{"formula": "rhombohedral copper tantalum niobium oxide Cu₂TaNbO₆", "sg": "#146", "xc": "MACE-MPA-0 (machine-learned potential)", "remark": "without LO-TO splitting", "maximum zone-center phonon frequency (no LO-TO splitting) [cm^-1]": 771}
{"formula": "monoclinic magnesium zinc oxide MgZn₃O₄", "sg": "#8", "case": "ordered Cm structure with 46% unlike-atom pairs", "xc": "SevenNet-0 (machine-learned potential)", "energy per atom referenced to the Cm-ordered phase with 42% unlike pairs [meV/atom]": 1.559}
{"formula": "tetragonal tin silicide SnSi₇", "sg": "#115", "case": "at the lattice parameters of GeSi₇", "xc": "DFT-PBEsol", "stiffness matrix element C44 [GPa]": 63.10, "Poisson's ratio ν_H in the Hill approximation": 0.294, "v_L (polycrystal) [km/s]": 7.393, "transverse elastic wave velocity in the polycrystal [km/s]": 3.994, "Debye temperature Θ_D from the average sound velocity [K]": 485.4}
{"formula": "tetragonal strontium titanium niobium oxide Sr₂TiNbO₆", "sg": "#123", "case": "+1.5% shear, axes [110] and [001]", "xc": "DFT-PBEsol", "mean nearest-neighbour distance [Å]": 2.135, "shortest Sr–neighbor distance in the first coordination shell [Å]": 2.780, "maximum distance from Sr to its first-shell neighbors [Å]": 2.822}
{"formula": "hexagonal magnesium copper oxide MgCuO₂", "sg": "#187", "xc": "DFT-PBEsol", "lowest zone-center optical phonon frequency (negative if imaginary) [cm^-1]": 209.1}
{"formula": "CaNi4O8", "sg": "R-3m", "xc": "DFT-PBE", "mean atomic volume [A^3/atom]": 12.2}
{"formula": "Ba2TiSnO6", "sg": "P4/mmm", "case": "+2.4% uniaxial strain along [001], other dimensions held", "xc": "PET-MAD-S 1.6 (machine-learned potential)", "total energy per atom referenced to zero strain [meV/atom]": 6.534, "uniaxial stress (+ tensile, − compressive) [GPa]": 6.206}
{"formula": "InGaSSe", "sg": "P-6m2", "xc": "SevenNet-0+D3(BJ) (machine-learned potential)", "remark": "without LO-TO splitting", "maximum zone-center phonon frequency (no LO-TO splitting) [cm^-1]": 278}
{"formula": "CaMnPb2", "sg": "I-4m2", "xc": "DFT (LDA)", "magnetic moment per atom [μB/atom]": 0.00}
{"formula": "trigonal tungsten molybdenum rhenium sulfide W₂MoReS₈", "sg": "#156", "xc": "DFT (LDA)", "D(E) averaged from about 0.4 eV below to about 0.4 eV above E_F [states/eV per atom]": 0.244}
{"formula": "HCdOCl", "sg": "P63mc", "case": "+2.4% uniaxial strain along [11-20], other dimensions held", "xc": "DFT-PBE", "mean nearest-neighbour distance [Å]": 1.748, "shortest Cl–neighbor distance in the first coordination shell [Å]": 2.713, "maximum distance from Cl to its first-shell neighbors [Å]": 2.879}
{"formula": "Cd2PCl", "sg": "P3m1", "xc": "PBE+D3(BJ)", "crystallographic density D_x [g/cm³]": 4.356, "mean nearest-neighbour distance [Å]": 2.545, "lattice parameter along the a axis [Å]": 4.318, "unit-cell parameter c [Å]": 6.875, "mean first-shell distance at the Cd site [Å]": 2.608}
{"formula": "RuPt2Ni", "sg": "P4/mmm", "case": "-1.2% uniaxial strain along [110]", "xc": "DFT-PBE", "remark": "without LO-TO splitting", "maximum zone-center phonon frequency (no LO-TO splitting) [cm^-1]": 211}
{"formula": "hexagonal Ni₆BSi₂", "sg": "#189", "case": "-0.8% strain applied along the [0001] axis", "xc": "PET-MAD-S 1.6 (machine-learned potential)", "total energy per atom referenced to zero strain [meV/atom]": 0.111, "uniaxial stress (+ tensile, − compressive) [GPa]": -0.468}
{"formula": "cubic indium aluminum antimonide InAlSb₂", "sg": "#216", "xc": "DFT-PBE", "calculated minimum direct band gap [eV]": 0.671}
{"formula": "monoclinic yttrium cobalt nickel phosphide Y₂CoNi₁₁P₇", "sg": "#6", "xc": "DFT-PBE", "lattice parameter along the a axis [Å]": 9.027, "unit-cell edge length b [Å]": 3.672, "unit-cell parameter c [Å]": 9.030, "β (conventional cell) [deg]": 119.9}